Calculated properties

According to r2SCAN+rVV10, Ba2HgSe2 (space group P42/mcm) has a volume per atom of 35.2 Å³ per atom.